First-principles data

formula, space group, functional, specific heat cv at 298 K [J/(g K)]
layered antiperovskite Li7O2Br3, I4/mmm, r²SCAN, 0.787